DFT results

Compound & Symmetry & Case & Functional & Remark & Result \\
\hline
NH-terminated TiN(111) (1 ML of NH on the sites of the next N layer) & - & O atom (bonded to C) of intact adsorbed CO, adsorption density 1.08 nm⁻² & r²SCAN on r²SCAN+rVV10 geometries & an idealized termination; a bond of the surface opens; the hole is probably overscreened in this small cell & Bader charge on O in the core-hole state, including the charge of the hole -0.71 e; gain in QTAIM electron population of the adsorbate due to the core hole (exaggerates the charge transfer) 0.84 \\
rutile titanium dioxide & P4_2/mnm, tetragonal & scandium incorporated on the titanium sublattice, charge -1, atom: O with 2 Ti at 1.90 to 1.91 Å and 1 Sc at 2.07 Å, 2.1 Å from the defect & r2SCAN meta-GGA & - & ground-state Bader charge of O -1.19 e; change in O Bader charge relative to the perfect crystal -0.02 e \\
bare monoclinic HfO2(001) & - & surface O atom (bonded to 2 Hf, and to Ta of the adsorbate; 0.1 Å above the adsorbate-free surface's top heavy atom) beside reacted Ta(NMe2)5 (split into C8H24N4Ta (on Hf and O) and C2H6N (on Hf)), coverage 0.95 per nm² & r²SCAN on r²SCAN+rVV10 geometries & the surface is metastable, as it has a lower form; includes a rearrangement of the slab; other products may be lower & ground-state Bader charge of O -1.31 e; Bader charge on O in the core-hole state, including the charge of the hole -0.80 e \\
hydroxylated (0001) slab of hexagonal La2O3 (OH coverage: 10.0 nm⁻²) & - & surface O atom (bonded to 5 La; 3.3 Å below the adsorbate-free surface's top heavy atom) beside the adsorbed product of the step O-H* + AlCl3 → O-AlCl2* + HCl, adsorption density 0.83 nm⁻² & r²SCAN on r²SCAN+rVV10 geometries & one of several forms of this termination; the surface is metastable, as it has a lower form; the product may have lower forms & ground-state Bader charge of O -1.39 e \\
hydroxylated monoclinic ZrO2(-111), with 4.5 bridging OH per nm² & - & surface O atom (bonded to H and Zr, and to Si of the adsorbate; 0.2 Å above the adsorbate-free surface's top heavy atom) beside intact adsorbed SiH2Cl2, coverage 0.75 per nm² & r²SCAN on r²SCAN+rVV10 geometries & at best metastable, as a reacted form is lower; a bond of the surface opens & ground-state Bader charge of O -1.44 e; Bader charge on O in the core-hole state, including the charge of the hole -0.89 e \\
bare Pt(111) & - & O atom (bonded to 3 Pt of the surface) of the adsorbed product of the step OMe* → O* + CH3* (earlier: OMe is adsorbed alone), coverage 0.94 per nm² & r²SCAN on r²SCAN+rVV10 geometries & the program warned about the relaxation's electronic state; the product may have lower forms & ground-state Bader charge of O -0.73 e; Bader charge on O in the core-hole state, including the charge of the hole -0.61 e; gain in QTAIM electron population of the adsorbate due to the core hole (exaggerates the charge transfer) 0.89 \\
bare InAs(110) surface & - & O atom (in ClMoO2; bonded to Mo, and to In of the surface; one of 2 alike) of the adsorbed product of the step MoO2Cl2 → MoO2Cl* + Cl*, adsorption density 0.64 nm⁻² & r²SCAN on r²SCAN+rVV10 geometries & the product may have lower forms; less sure, as electrons probably drifted into a level that the hole pulls down & Bader charge on O in the core-hole state, including the charge of the hole -0.64 e; gain in QTAIM electron population of the adsorbate due to the core hole (exaggerates the charge transfer) 0.60 \\
AlN(0001) with 0.75 ML OH and 0.25 ML H2O together capping every top Al atom & - & O atom (in C2H3O2; bonded to C; accepting 2 H bonds from O) of reacted acetic acid (split into C2H3O2 (on Al) and H (on O)), adsorption density 1.00 nm⁻² & r²SCAN on r²SCAN+rVV10 geometries & the slab has an unscreened polarization field; the surface is metastable, as it has a lower form; other products may be lower & ground-state Bader charge of O -1.23 e; Bader charge on O in the core-hole state, including the charge of the hole -0.70 e; gain in QTAIM electron population of the adsorbate due to the core hole (exaggerates the charge transfer) 0.16 \\
α-cristobalite SiO2(101) with 4.9 single silanols per nm² & - & surface O atom (bonded to H and Si, and to Fe of the adsorbate; 0.1 Å above the adsorbate-free surface's top heavy atom) beside the adsorbed product of the step O-Fe(C5H5)* + H2S → O-Fe(SH)* + CpH (earlier: FeCp2 binds at O-H and loses Cp as CpH), coverage 0.61 per nm² & r²SCAN on r²SCAN+rVV10 geometries & the product may have lower forms & ground-state Bader charge of O -1.46 e; Bader charge on O in the core-hole state, including the charge of the hole -0.87 e \\
HfZrO4 & Pc & Al on Hf's site next to Ta on Hf's site, polar orthorhombic phase, Hf and Zr in alternate (001) planes, charge 0 & r2SCAN meta-GGA & - & q_Bader(O) for one atom 1.0 Å from the defect center -1.39 e; q_Bader(O) for one atom 1.6 Å from the defect center -1.23 e; Bader charge of one O atom 2.4 Å from the defect center (lower value of the 2 types at that distance) -1.42 e; q_Bader(O) for one atom 2.4 Å from the defect center (higher of 2 distinct values at this distance) -1.29 e; q_Bader(O) for one atom 2.7 Å from the defect center -1.43 e; q_Bader(O) for one atom 2.8 Å from the defect center -1.37 e \\
bare GaN(10-10) surface & - & O atom (bonded to H and C; donating an H bond to N) of intact adsorbed HCOOH, adsorption density 1.01 nm⁻² & r²SCAN on r²SCAN+rVV10 geometries & at best metastable, as a reacted form is lower & ground-state Bader charge of O -1.23 e; Bader charge on O in the core-hole state, including the charge of the hole -0.76 e; gain in QTAIM electron population of the adsorbate due to the core hole (exaggerates the charge transfer) 0.34 \\
one additional O atom incorporated in an amorphous W39Si23N38 matrix & - & in one cell, at the most stable site, with nearby atoms Si 1.69, Si 1.74, W 2.17 Å away & r2SCAN meta-GGA & a learned potential made the glass & Bader charge on O -1.58 e; estimated oxygen partial volume v_O 7.8 Å³; largest displacement magnitude among host atoms (on Si) 1.00 Å \\
tetragonal strontium titanate & - & rhodium incorporated on the titanium sublattice, in the q = -1 charge state & r2SCAN meta-GGA & - & 6-atom average of the O net atomic charge (Bader) at 2.0 Å from the defect center -1.22 e; 8-atom average of the Sr net atomic charge (Bader) at 3.4 Å from the defect center 1.62 e; 3-atom average of the Ti net atomic charge (Bader) at 3.9 Å from the defect center 2.27 e \\
α-alumina & R-3c, rhombohedral & carbon incorporated on the oxygen sublattice neighboring gallium incorporated on the aluminum sublattice, in the q = +2 charge state & r2SCAN meta-GGA & - & q_Bader(O) for one atom 4.4 Å from the defect center -1.68 e; q_Bader(O) for one atom 4.7 Å from the defect center -1.68 e \\
uncovered (111) face of iridium & - & O atom (in CO; bonded to C) of the adsorbed product of the step Ni(CO)4 → Ni(CO)3* + CO*, adsorption density 0.98 nm⁻² & r²SCAN on r²SCAN+rVV10 geometries & the product may have lower forms & ground-state Bader charge of O -1.11 e; Bader charge on O in the core-hole state, including the charge of the hole -0.70 e; gain in QTAIM electron population of the adsorbate due to the core hole (exaggerates the charge transfer) 0.97 \\
pristine (010) facet of β-phase Ga2O3 & - & O atom (in O2; bonded to O, and to Ga of the surface; accepting an H bond from O; one of 2 alike) of reacted H2O2 (split into O2 (on Ga) and 2 × H (on O)), adsorption density 0.73 nm⁻² & r²SCAN on r²SCAN+rVV10 geometries & the surface is metastable, as it has a lower form; other products may be lower & ground-state Bader charge of O -0.65 e \\
bare MgO(100) surface & - & O atom (bonded to C; O-C 1.14 Å; one of 2 alike) of intact adsorbed Mo(CO)6, adsorption density 0.71 nm⁻² & r²SCAN on r²SCAN+rVV10 geometries & a bond of the surface opens & ground-state Bader charge of O -1.14 e; Bader charge on O in the core-hole state, including the charge of the hole -0.68 e; gain in QTAIM electron population of the adsorbate due to the core hole (exaggerates the charge transfer) 0.12 \\
silicon carbide (SiC) & F-43m, cubic & O_C at the (111) intrinsic stacking fault, in the q = 0 charge state & r²SCAN (VASP) & the charge may not stay on the guest & net atomic charge of O from Bader analysis, site nearest the fault plane -1.7 e; distance from O on the site closest to the fault plane to its nearest Si neighbor 1.861 Å; off-center displacement of O at the site closest to the fault plane 0.28 Å; Bader charge of O far from the fault -1.7 e; shortest nearest-neighbour distance d(O–Si) at a site remote from the fault 1.882 Å; O off-site displacement (far from the fault plane) 0.27 Å \\
m-ZrO2(010) with TiN(001) top and bottom electrodes & - & O atom (bonded to 1 Al at 1.82 Å and 1 Zr at 1.96 Å with an angle of 142°; bonded to the added Al; 4.1 Å into the monoclinic ZrO2(010) from the electrode's outer plane) at Al on Zr's site (2.4 Å into the monoclinic ZrO2(010) from the electrode's outer plane) in a stack & r2SCAN meta-GGA & one small model of the interface; the stack has a lower, rebuilt form; includes a wider rearrangement of the stack; the stack's own moments are left out & ground-state Bader charge of O -1.44 e \\
rhombohedral perovskite lanthanum aluminate & - & magnesium incorporated on the aluminum sublattice neighboring a vacancy on the oxygen sublattice, in the q = +1 charge state & r2SCAN meta-GGA & - & 2-atom average of the O net atomic charge (Bader) at 3.3 Å from the defect center -1.57 e; q_Bader(O) for one atom 3.4 Å from the defect center -1.57 e; q_Bader(La) for one atom 3.8 Å from the defect center 2.15 e; q_Bader(La) for one atom 3.9 Å from the defect center 2.15 e; q_Bader(O) for one atom 4.8 Å from the defect center -1.58 e \\
a-Si2N2O with 1.7 NH2/nm², 3.4 OH/nm² and 3.4 NH/nm² & - & surface O atom (bonded to H and Si, and to Al of the adsorbate; donating an H bond to N; 0.9 Å below the adsorbate-free surface's top heavy atom) beside intact adsorbed AlMe3, adsorption density 0.85 nm⁻² & r²SCAN on r²SCAN+rVV10 geometries & one small patch, and a learned potential made the glass; the surface is metastable, as it has a lower form & ground-state Bader charge of O -1.56 e; Bader charge on O in the core-hole state, including the charge of the hole -0.96 e \\
m-HfO2(010) with TiN(001) top and bottom electrodes and 7.5 additional O atoms per nm² & - & O atom (bonded to 1 Ti at 1.98 Å and 2 Hf at 2.12 Å; 2.4 Å from the defect's centre; 1.9 Å into the monoclinic HfO2(010) from the electrode's outer plane) at an O vacancy (4.1 Å into the monoclinic HfO2(010) from the electrode's outer plane) in a stack & r2SCAN meta-GGA & one small model of the interface; includes a wider rearrangement of the stack; atoms move off their sites; the defect has rebonded away from its first site; a lower structure may be missing & ground-state Bader charge of O -1.34 e; electron accumulation on the atom upon its core ionization, counted over bands within approx. 1 eV of the Fermi level 0.00 \\
(0001) face of wurtzite-structure ZnO after hydroxylation, carrying 5.6 OH bridges per nm² & - & surface O atom (bonded to H and Zn; accepting an H bond from O; 0.6 Å above the adsorbate-free surface's top heavy atom) beside intact adsorbed Si2H6, adsorption density 0.92 nm⁻² & r²SCAN on r²SCAN+rVV10 geometries & the slab has an unscreened polarization field; at best metastable, as a reacted form is lower; a bond of the surface opens & ground-state Bader charge of O -1.30 e; Bader charge on O in the core-hole state, including the charge of the hole -0.80 e \\
an extra O atom in amorphous Ni50Ta50 & - & in one cell, at the highest saddle of the easiest endless path, with nearby atoms Ni 1.88, Ta 2.05, Ta 2.07, Ta 2.15, Ta 2.59 Å away & r2SCAN meta-GGA & a learned potential made the glass & Bader charge on O -1.25 e; estimated oxygen partial volume v_O 7.2 Å³; largest displacement magnitude among host atoms (on Ni) 0.63 Å \\